Calculated properties

Q: What does DFT (PBEsol) give for Ag₅Ge₂ (R3̄m) (+1% biaxial strain in the (10-10) plane, other dimensions held)?
A: The average nearest-neighbor distance is 2.677 angstrom, the shortest center-to-vertex distance in the Ag coordination polyhedron is 2.642 angstrom and the longest Ag–neighbour distance in the first coordination sphere is 3.445 angstrom.

Task: estimate the DFT (PBE) result for SrPbZrSnO₆ (Pm) (on the lattice of SrPbZrTiO6).
Answer: average nearest-neighbor distance 2.136 angstrom and mean distance between the tin site and the 5 closest atoms 2.030 angstrom

Task: estimate the DFT (PBEsol) result for GaSn₂ (Fm3̄m) (on the lattice of AgSn2).
Answer: average nearest-neighbor distance 2.891 angstrom and mean distance between the gallium site and the 8 closest atoms 2.891 angstrom

Task: estimate the r2SCAN meta-GGA result for Mo₃Al₈ (C2/m) (-3% uniaxial strain along [010], other dimensions held).
Answer: average nearest-neighbor distance 2.585 angstrom, shortest center-to-vertex distance in the Mo coordination polyhedron 2.509 angstrom and longest Mo–neighbour distance in the first coordination sphere 2.990 angstrom

Q: What does DFT (PBEsol) give for rutile-type FeF₂ (on the lattice of MnF2) (remark: doubtful)?
A: The average nearest-neighbor distance is 2.047 angstrom.

Task: estimate the DFT (PBEsol) result for InAlSb2 (P3m1) (+1.8% shear strain between [11-20] and [0001]).
Answer: average nearest-neighbor distance 2.708 angstrom, shortest center-to-vertex distance in the Al coordination polyhedron 2.675 angstrom and longest Al–neighbour distance in the first coordination sphere 2.715 angstrom

Q: What does DFT (PBE) give for Mo₆IrPt (Pm3̄) (+3.38% shear strain between [110] and [001])?
A: The average nearest-neighbor distance is 2.561 angstrom, the shortest center-to-vertex distance in the Ir coordination polyhedron is 2.771 angstrom and the longest Ir–neighbour distance in the first coordination sphere is 2.815 angstrom.

Task: estimate the DFT (PBEsol) result for TaNbN₂ (Pmm2) (+1.5% shear strain between [100] and [001]).
Answer: average nearest-neighbor distance 2.197 angstrom, shortest center-to-vertex distance in the N coordination polyhedron 2.186 angstrom and longest N–neighbour distance in the first coordination sphere 2.247 angstrom

Task: estimate the DFT (PBE) result for W₂MoGeSi₅ (Cm) (+1.5% biaxial strain in the (001) plane, other dimensions held).
Answer: average nearest-neighbor distance 2.626 angstrom, shortest center-to-vertex distance in the Si coordination polyhedron 2.602 angstrom and longest Si–neighbour distance in the first coordination sphere 2.744 angstrom

Q: What does DFT (PBEsol) give for HfZr4CN4 (Imm2) (+1.5% shear strain between [100] and [001])?
A: The average nearest-neighbor distance is 2.251 angstrom, the shortest center-to-vertex distance in the Hf coordination polyhedron is 2.223 angstrom and the longest Hf–neighbour distance in the first coordination sphere is 2.282 angstrom.

Task: estimate the rev-vdW-DF2 result for WMoTe₄ (P3̄m1) (+1.5% biaxial strain in the (0001) plane, other dimensions held).
Answer: average nearest-neighbor distance 2.745 angstrom, shortest center-to-vertex distance in the Te coordination polyhedron 2.742 angstrom and longest Te–neighbour distance in the first coordination sphere 2.747 angstrom

Q: What does PBE+D3(BJ) give for HfTiS₄ (P3̄m1) (+2.4% uniaxial strain along [0001], other dimensions held)?
A: The average nearest-neighbor distance is 2.479 angstrom, the shortest center-to-vertex distance in the Ti coordination polyhedron is 2.442 angstrom and the longest Ti–neighbour distance in the first coordination sphere is 2.442 angstrom.

Q: What does DFT (PBE) give for YGa₂N₃ (P3m1) (on the lattice of InGa2N3)?
A: The average nearest-neighbor distance is 1.981 angstrom and the mean distance between the yttrium site and the 4 closest atoms is 2.166 angstrom.

Q: What does DFT-LDA give for an ultrathin sheet of GeSSe (on the lattice of SnSSe)?
A: The average nearest-neighbor distance is 2.483 angstrom, the vertical distance between the top and bottom atoms is 2.889 angstrom and the mean distance between the germanium site and the 6 closest atoms is 2.533 angstrom.

Task: estimate the DFT (PBEsol) result for NiWO₄ (P2/c) (+1.5% uniaxial strain along [001], other dimensions held).
Answer: average nearest-neighbor distance 1.885 angstrom, shortest center-to-vertex distance in the W coordination polyhedron 1.814 angstrom and longest W–neighbour distance in the first coordination sphere 2.107 angstrom

Task: estimate the PBE+D3(BJ) result for VSnS₄ (P2/m) (+3% biaxial strain in the (100) plane, other dimensions held).
Answer: average nearest-neighbor distance 2.434 angstrom, shortest center-to-vertex distance in the V coordination polyhedron 2.390 angstrom and longest V–neighbour distance in the first coordination sphere 2.423 angstrom

Task: estimate the DFT (PBEsol) result for EuPb₃ (P4/mmm) (+5.4% shear strain between [110] and [001]).
Answer: average nearest-neighbor distance 3.359 angstrom, shortest center-to-vertex distance in the Eu coordination polyhedron 3.359 angstrom and longest Eu–neighbour distance in the first coordination sphere 3.489 angstrom

Task: estimate the r2SCAN meta-GGA result for Cu₃Bi₃Sn₂ (P4mm) (on the lattice of Cu3In3Sn2).
Answer: average nearest-neighbor distance 2.849 angstrom and mean radius of the first coordination shell around the bismuth site 3.165 angstrom

Q: What does DFT (PBE) give for an ultrathin sheet of ZrS₂ (on the lattice of SnS2)?
A: The average nearest-neighbor distance is 2.574 angstrom, the vertical distance between the top and bottom atoms is 2.882 angstrom and the mean distance between the zirconium site and the 6 closest atoms is 2.574 angstrom.

Q: What does DFT (PBEsol) give for MgZn₃Se₂Te₂ (P3m1) (on the lattice of MgCd3Se2Te2)?
A: The average nearest-neighbor distance is 2.642 angstrom and the mean distance between the zinc site and the 4 closest atoms is 2.677 angstrom.

Task: estimate the DFT (PBEsol) result for AgTlGe₂O₆ (R3̄) (on the lattice of AgInGe2O6).
Answer: average nearest-neighbor distance 2.004 angstrom and mean distance between the thallium site and the 6 closest atoms 2.232 angstrom

Q: What does DFT-LDA give for L12 Ag₃Au (Pm3̄m) (on the lattice of Ag3In)?
A: The average nearest-neighbor distance is 2.892 angstrom and the mean distance between the gold site and the 12 closest atoms is 2.892 angstrom.

Q: What does PBE+D3(BJ) give for Ti₄S₇Te (Pm) (+2% biaxial strain in the (001) plane, other dimensions held)?
A: The average nearest-neighbor distance is 2.434 angstrom, the shortest center-to-vertex distance in the Ti coordination polyhedron is 2.355 angstrom and the longest Ti–neighbour distance in the first coordination sphere is 2.535 angstrom.

Task: estimate the DFT (PBEsol) result for Ca₃In (Fm3̄m) (+1.5% biaxial strain in the (111) plane, other dimensions held).
Answer: average nearest-neighbor distance 3.426 angstrom, shortest center-to-vertex distance in the In coordination polyhedron 3.419 angstrom and longest In–neighbour distance in the first coordination sphere 3.484 angstrom